{"compound": "ScTc3C", "space_group": "Pm-3m", "method": "DFT (PBEsol)", "mass per unit volume [g/cm3]": 8.51, "DOS at the Fermi level [per eV per atom]": 1.39}
{"compound": "CaWN2", "space_group": "P63/mmc", "method": "DFT (r2SCAN)", "mean atomic volume [Å^3/atom]": 11.2}